r2SCAN-D4//ωB97X-D3(BJ) gives electron-impact cracking of CHClBrI gas to CHClBr⁺ + I + 2e⁻ a thermochemical threshold E<sub>th</sub>(0 K) of 9.94 eV.

rev-vdW-DF2//r2SCAN+rVV10 predicts that WF6 adsorbed on bare Mo(110) (1.12 nm² cell) (remark: this method missed its lab check on desorption; the adsorbed molecule has a nearly broken bond) has a non-dissociative adsorption energy (negative if bound) of -2.23 eV.

HSE06 (partly with r2SCAN force constants) + T-matrix and Boltzmann transport predicts that As on B's site in BN (F-43m) (charge +1, 1 unpaired electron, no free-carrier scattering, 1e20 defects/cm³, 300 K, relaxation-time approximation) (remark: the same calculation in r2SCAN missed its lab check on dopants that give free carriers; the defect's scattering is probably a little low; leaves out scattering by the defect's spin or reorientation; from a small supercell, whose images affect the defect strongly) has a frequency up to which the spectral thermal conductivity integrates to 50% of κ<sub>lat</sub> of 9.6 THz and a phonon mean-free-path threshold below which 50% of heat conduction occurs of 110 nm.

PBE0-D3(BJ)//ωB97X-D3(BJ) gives the gas-phase ion-pair formation e⁻ + TaCl3(NMe2) → TaCl3⁺ + NMe2⁻ + e⁻ (remark: not checked against measurements) a thermochemical threshold E<sub>th</sub>(0 K) of 10.91 eV.

r2SCAN+rVV10 predicts that the reaction H* + H* → H2(g) (recombinative desorption) at the two atoms of the upper terrace's last dimer (Ge-H and Ge-H) on stepped H-covered Si(001)-(2×1) with SB steps of the rebonded type (slab model with a 4.73 nm² lateral cell) has a ZPE contribution to the activation energy of -0.12 eV and a change in zero-point energy on reaction to the separated products of -0.14 eV.

r2SCAN meta-GGA gives an O atom (bonded to 2 Ga and 1 Zn; 3.58 Å from the defect) at interstitial H (charge -1; as H on metal; nearest metals Zn at 1.7 Å, Zn at 1.8 Å, Zn at 2.9 Å, In at 3.0 Å and Ga at 3.6 Å) in low-density non-crystalline InGaZnO<sub>4</sub> (mass density 5.24 g/cm³) (remark: not checked against measurements; a learned potential made the glass; usually not the lowest form at this charge; includes a lasting rearrangement of the glass; without the cell's charged background, about 0.2 eV higher per unit of positive charge; with the core hole its sign may differ) an initial-state contribution to the O 1s binding energy shift from the average over O atoms in the defect-free film of 0.26 eV and a defect-induced initial-state shift in the O 1s binding energy of the same atom of -0.04 eV.

transition-state theory on HSE06-D3(BJ)//r2SCAN+rVV10 with a CCSD(T) cluster correction predicts that the etch step (*Si)2SnF2 + HF(g) → (*Si)SnF3 + *SiH (HF breaking the Sn-Si back bond; once the site has reacted with 1 F2; Sn in place of the reacting Si atom) on Si(100)-(2×1), with one F on each dimer atom (1.18 nm² cell) (remark: r2SCAN+rVV10 missed its lab check on barriers) has a log10 of the reaction rate per free site in s⁻¹ from the gas phase at 1 Torr and 25 °C of -21.8, a log10 of the reaction rate per free site in s⁻¹ from the gas phase at 1 Torr and 250 °C of -11.2, a log10 of the reaction rate per free site in s⁻¹ from the gas phase at 1 Torr and 600 °C of -5.4, a log₁₀[k(25 °C)/s⁻¹] for reaction from the adsorbed complex of -17.1, a log₁₀[k(250 °C)/s⁻¹] for reaction from the adsorbed complex of -4.5 and a log₁₀[k(600 °C)/s⁻¹] for reaction from the adsorbed complex of 2.3.

CCSD(T)//PBE0-D3(BJ) predicts that the gas-phase reaction MoCl2(NH2)3 → MoCl(NH2)3 + Cl (remark: a ground state's spin is unsure) has a bond dissociation enthalpy at 298 K of 327.3 kJ/mol.

B2GP-PLYP-D3(BJ)//ωB97X-D3(BJ) gives electron-impact cracking of PbOCl gas to PbO⁺ + Cl + 2e⁻ (remark: not checked against measurements) a thermochemical threshold E<sub>th</sub>(0 K) of 11.00 eV.

r2SCAN+rVV10 gives a surface Co atom (bonded to H and 9 Co; level with the adsorbate-free surface's top heavy atom; one of 3 alike) beside the adsorbed product of the step aniline → NHPh* + H* (aniline dissociates at a bond to H) on Co(0001) (clean surface) (surface coverage 1.19 nm⁻²) (remark: the product may have lower forms) a cobalt–hydrogen bond length of 1.74 Å, a minimum bond distance r<sub>min</sub>(Co–Co) of 2.39 Å and a Co-Co bond length (max) of 2.50 Å.

HSE06 hybrid DFT predicts that interstitial H near the interface of Al2O3 on Al0.25Ga0.75N(0001) (1.2 Å into the amorphous Al2O3 from interface 1, the Ga face, (0001), of Al0.25Ga0.75N against Al2O3, bonded to 1 O at charge +1, bonded to 1 Al at charge -1) (remark: one site in one model; the H stays a proton, with its electrons on the stack's own atoms; this method missed its lab check) has an isotropic hyperfine coupling constant A<sub>iso</sub> of the 69Ga nucleus with the most spin density, charge state 0 of 3655.8 MHz.

rev-vdW-DF2//r2SCAN+rVV10 predicts that the etch step *La + *OH + HBr(g) → *La-Br + H2O(g) (HBr turning OH into H2O) on hydroxylated hexagonal La2O3(0001), with 10.0 OH per nm² (periodic surface cell, 1.20 nm² in area) (remark: not checked against measurements; a higher saddle may lie on the way; a lower path may exist; the saddle covers only a later part of the step; the saddle covers only part of the step; the saddle may be that of another motion; the surface has many forms, and lower ones may exist; the surface is metastable, as it has a lower form) has an E<sub>a</sub>,rev (from the adsorbed products) of 0.12 eV.